First-principles data

monoclinic ordered Ge$_{0.25}$Si$_{0.75}$O$_2$ (P2/m, #10), uniaxially strained by -2.4% along [100] by PET-OMat-S (machine-learned potential) -> volume 8.4 Å³ per atom